First-principles data

Calculations on Ti2Rh (I4/mmm) (-2.4% equibiaxial strain in (001)) with SG4 (remark: doubtful: the average over energy may be far from the value at the Fermi level itself, and can even change the other way) yield a density of states N(E) averaged over approximately EF ± 0.2 eV of 0.436 states/eV per atom.

Calculations on V2Pd (Fd-3m) with hybrid DFT (HSE06) yield a density of states N(E) averaged over approximately EF ± 0.2 eV of 0.707 states/eV per atom.

Calculations on Sn3Ge2C (I-4m2) (-2% strain applied along the [001] axis) with HSE12s yield a density of states N(E) averaged over approximately EF ± 0.2 eV of 0.043 states/eV per atom, a strain energy of 2.551 meV/atom and an axial stress under uniaxial loading (tensile positive) of -1.741 GPa.

Calculations on YNiCu (P-6m2) with BEEF-vdW yield a density of states N(E) averaged over approximately EF ± 0.2 eV of 0.671 states/eV per atom and an avg. Fermi velocity vF of 4.113 10⁵ m/s.

With HISS, we obtain for Hf3ZrN2S2 (P3m1) (on the lattice of Hf3ZrC2S2) a density of states N(E) averaged over approximately EF ± 0.2 eV of 0.354 states/eV per atom.

With DFT (r2SCAN), we obtain for Y2Ru2Zn (Immm) a density of states N(E) averaged over approximately EF ± 0.2 eV of 0.812 states/eV per atom.

Calculations on VRhSb (F-43m) (at a pressure of 2.5 GPa) with DFT (PBEsol) yield a density of states N(E) averaged over approximately EF ± 0.2 eV of 0.888 states/eV per atom, an avg. Fermi velocity vF of 1.717 10⁵ m/s, a near-EF spin polarization of 99.35 % and a largest local spin magnetic moment μ_spin of 1.091 Bohr magnetons.

With MS-B86bl, we obtain for RhIn2 (Cmc21) (uniaxial [001] strain of +3%, laterally clamped) a density of states N(E) averaged over approximately EF ± 0.2 eV of 0.372 states/eV per atom.

With hybrid DFT (HSE06), we obtain for Sr2CuZn (R3m) a density of states N(E) averaged over approximately EF ± 0.2 eV of 0.581 states/eV per atom and an avg. Fermi velocity vF of 6.008 10⁵ m/s.

With hybrid DFT (HSE06), we obtain for Ga2Al2N3P (P3m1) a density of states N(E) averaged over approximately EF ± 0.2 eV of 0.022 states/eV per atom, a Hill-averaged shear modulus GH of 89.39 GPa, a VRH Young's modulus of 225.5 GPa, an elastic stiffness constant C11 of 282.4 GPa, an elastic stiffness constant C12 of 97.34 GPa and an elastic stiffness constant C13 of 85.82 GPa.

Calculations on GaAl2As3 (Immm) with SG4 yield a density of states N(E) averaged over approximately EF ± 0.2 eV of 0.461 states/eV per atom.

With DFT (r2SCAN), we obtain for Au3Pd (Pmm2) a density of states N(E) averaged over approximately EF ± 0.2 eV of 0.311 states/eV per atom, an avg. Fermi velocity vF of 9.439 10⁵ m/s, a free-carrier plasma energy averaged over all directions of 6.776 eV and a product of resistivity and electron mean free path, averaged over directions of 10.48 10⁻¹⁶ Ω m².

With DFT (r2SCAN), we obtain for LaSiGe (P6/mmm) a density of states N(E) averaged over approximately EF ± 0.2 eV of 0.671 states/eV per atom, a free-carrier plasma energy averaged over all directions of 5.617 eV, a bare in-plane plasma frequency ωp,ab of 6.295 eV, a Drude plasma energy ħω_p along the c axis of 3.922 eV, a product of resistivity and electron mean free path, averaged over directions of 10.59 10⁻¹⁶ Ω m² and an in-plane ρλ product of 8.646 10⁻¹⁶ Ω m².

Calculations on MgZr2Au (P4mm) with DFT (PBEsol) yield a density of states N(E) averaged over approximately EF ± 0.2 eV of 0.630 states/eV per atom, an avg. Fermi velocity vF of 3.814 10⁵ m/s, a Hill-averaged shear modulus GH of 37.62 GPa, a VRH Young's modulus of 98.16 GPa, an elastic stiffness constant C11 of 127.2 GPa and an elastic stiffness constant C12 of 40.72 GPa.

Calculations on Ba2Sc2P2C (I4/mmm) (on the lattice of Ba2Sc2P2O) with DFT (r2SCAN) yield a density of states N(E) averaged over approximately EF ± 0.2 eV of 0.259 states/eV per atom.

Calculations on Mg3Pt3Ge (R-3m) (with the lattice vectors of Mg3Rh3Ge) with DFT (PBEsol) yield a density of states N(E) averaged over approximately EF ± 0.2 eV of 0.386 states/eV per atom.

With DFT (r2SCAN), we obtain for SrCa2Ga (P4mm) a density of states N(E) averaged over approximately EF ± 0.2 eV of 0.754 states/eV per atom, an avg. Fermi velocity vF of 4.010 10⁵ m/s, a free-carrier plasma energy averaged over all directions of 3.579 eV, a bare in-plane plasma frequency ωp,ab of 3.472 eV, a Drude plasma energy ħω_p along the c axis of 3.785 eV and a product of resistivity and electron mean free path, averaged over directions of 19.23 10⁻¹⁶ Ω m².

With r2SCAN+SOC, we obtain for LaYPtRh (Amm2) a density of states N(E) averaged over approximately EF ± 0.2 eV of 0.501 states/eV per atom and an avg. Fermi velocity vF of 4.849 10⁵ m/s.

With DFT (PBEsol), we obtain for VNiSi (Imma) a density of states N(E) averaged over approximately EF ± 0.2 eV of 0.805 states/eV per atom, a Hill-averaged shear modulus GH of 143.5 GPa, a VRH Young's modulus of 355.9 GPa, a free-carrier plasma energy averaged over all directions of 3.124 eV, a product of resistivity and electron mean free path, averaged over directions of 13.33 10⁻¹⁶ Ω m² and a νH of 0.240.

With DFT-LDA, we obtain for Sc3IrGa5 (P-62m) a density of states N(E) averaged over approximately EF ± 0.2 eV of 0.361 states/eV per atom.

Calculations on BaAu2GaGe (I-4m2) (-2.25% equibiaxial strain in (110)) with rev-vdW-DF2 yield a density of states N(E) averaged over approximately EF ± 0.2 eV of 0.462 states/eV per atom, a strain energy of 4.735 meV/atom and an average in-plane normal stress (+ tensile, − compressive) of -1.449 GPa.

Calculations on GeSi5C2 (Pmm2) (+1.2% uniaxial strain along [100]) with r2SCAN+SOC (remark: doubtful: the average over energy may be far from the value at the Fermi level itself, and can even change the other way) yield a density of states N(E) averaged over approximately EF ± 0.2 eV of 0.034 states/eV per atom.

Calculations on GeSe2 (C222) (with the lattice vectors of SiSe2) with rev-vdW-DF2 yield a density of states N(E) averaged over approximately EF ± 0.2 eV of 0.221 states/eV per atom and an avg. Fermi velocity vF of 2.799 10⁵ m/s.

Calculations on Co2Ge2STe3 (R3m) with DFT (PBEsol) yield a density of states N(E) averaged over approximately EF ± 0.2 eV of 0.507 states/eV per atom.